First-principles data

1. Al32C (space group Pm-3m, no. 221), spin-paired calculation: r2SCAN mass density 2.82 g/cm³, E_coh per atom 3.67 eV/atom, DOS at the Fermi level 0.377 per eV per atom
2. hcp iron, spin-paired calculation: r2SCAN mass density 9.40 g/cm³, E_coh per atom 4.01 eV/atom, DOS at the Fermi level 1.136 per eV per atom [lab value: Fe (Im-3m): cohesive energy 406 kJ/mol, or 4.21 eV per atom (enthalpy of atomisation); Fe (native iron, cubic, Im-3m): density 7.88 g/cm³]
3. Ge4TeSe3 (space group R3m, no. 160): r²SCAN+rVV10 mass density 5.56 g/cm³, signed distance to the hull of all other phases (positive above) 66 meV per atom, E_coh per atom 3.48 eV/atom
4. corundum-type titanium(III) oxide: r2SCAN mass density 4.63 g/cm³, E_coh per atom 6.74 eV/atom, DOS at the Fermi level 0.215 per eV per atom [lab value: density 4.56 g/cm³, cohesive energy 6.7 eV per atom (heat of atomization of crystalline solid)]
5. AlB2-type vanadium diboride: r2SCAN mass density 5.18 g/cm³, E_coh per atom 6.46 eV/atom, DOS at the Fermi level 0.394 per eV per atom [lab value: density 5.1 g/cm³ (hexagonal, theoretical density), cohesive energy 438.2 kcal/mol (derived from formation enthalpy at 298 K)]
6. anti-Ruddlesden-Popper Sr4P2O (space group I4/mmm): r²SCAN+rVV10 mass density 3.90 g/cm³, E_coh per atom 4.34 eV/atom
7. AlCdSbTe (space group Pmn21, no. 31): r²SCAN+rVV10 mass density 5.11 g/cm³, signed distance to the hull of all other phases (positive above) 6 meV per atom, E_coh per atom 2.96 eV/atom
8. Ni21Lu2B6 (space group Fm-3m, no. 225): r2SCAN mass density 9.35 g/cm³, signed distance to the hull of all other phases (positive above) -7 meV per atom, E_coh per atom 5.29 eV/atom, DOS at the Fermi level 0.51 per eV per atom
9. BaRu2B2 (space group I4/mmm): r2SCAN mass density 6.63 g/cm³, signed distance to the hull of all other phases (positive above) -37 meV per atom, E_coh per atom 5.75 eV/atom, DOS at the Fermi level 0.49 per eV per atom
10. ScLiCs2Cl6 (space group Fm-3m, no. 225): r²SCAN+rVV10 mass density 3.34 g/cm³, signed distance to the hull of all other phases (positive above) -21 meV per atom, E_coh per atom 3.99 eV/atom
11. In5As3S3 (space group Pmm2, no. 25): r2SCAN mass density 4.72 g/cm³, signed distance to the hull of all other phases (positive above) 43 meV per atom, E_coh per atom 3.20 eV/atom
12. As2Te2S (space group R-3m): r²SCAN+D4 mass density 5.63 g/cm³, signed distance to the hull of all other phases (positive above) 35 meV per atom
13. Ga3YSrO7 (space group Cmm2, no. 35): r2SCAN mass density 5.00 g/cm³, signed distance to the hull of all other phases (positive above) 32 meV per atom, E_coh per atom 5.50 eV/atom
14. C5H8O4 (space group P21/c, no. 14): r²SCAN+rVV10 mass density 1.42 g/cm³, signed distance to the hull of all other phases (positive above) 226 meV per atom, E_coh per atom 4.56 eV/atom
15. HgMg2Se3 (space group Cc, no. 9): r2SCAN mass density 4.93 g/cm³, signed distance to the hull of all other phases (positive above) 14 meV per atom, E_coh per atom 2.97 eV/atom
16. La(HCO2)3 (lanthanum formate) (space group R3m, no. 160): r2SCAN mass density 3.28 g/cm³, signed distance to the hull of all other phases (positive above) 123 meV per atom, E_coh per atom 5.47 eV/atom
17. Zr3SrO (space group Cmcm, no. 63): r2SCAN mass density 5.15 g/cm³, signed distance to the hull of all other phases (positive above) 257 meV per atom, E_coh per atom 5.30 eV/atom, DOS at the Fermi level 0.48 per eV per atom
18. In3ScS6 (space group I41/amd, no. 141): r²SCAN+rVV10 mass density 4.13 g/cm³, signed distance to the hull of all other phases (positive above) 26 meV per atom, E_coh per atom 4.15 eV/atom
19. ThSi (thorium monosilicide) (space group Pnma, no. 62): r²SCAN+rVV10 mass density 8.94 g/cm³, signed distance to the hull of all other phases (positive above) -27 meV per atom, E_coh per atom 6.31 eV/atom, DOS at the Fermi level 0.55 per eV per atom [lab value: density 9.08 g/cm³ (FeB type, x-ray)]
20. CsK2HoP2O8 (space group P-3m1, no. 164): r²SCAN+rVV10 mass density 4.36 g/cm³, signed distance to the hull of all other phases (positive above) -2 meV per atom
21. Ca3Al2O6 (tricalcium aluminate) (space group P1, no. 1): r2SCAN mass density 2.73 g/cm³, signed distance to the hull of all other phases (positive above) 122 meV per atom, E_coh per atom 5.94 eV/atom [lab value: Ca3Al2O6 (β, Pa-3): density 3.04 g/cm³]
22. Ni4YAs (space group Cmmm, no. 65): r2SCAN mass density 8.05 g/cm³, signed distance to the hull of all other phases (positive above) 110 meV per atom, E_coh per atom 4.76 eV/atom, DOS at the Fermi level 0.68 per eV per atom
23. KYS2 (space group R-3m): r²SCAN+rVV10 mass density 3.13 g/cm³, signed distance to the hull of all other phases (positive above) -213 meV per atom, E_coh per atom 5.06 eV/atom
24. omeiite (OsAs2) (space group Pnnm, no. 58): r²SCAN+rVV10 mass density 11.12 g/cm³, signed distance to the hull of all other phases (positive above) -194 meV per atom, E_coh per atom 5.16 eV/atom [lab value: density 11.191 g/cm³ (loellingite)]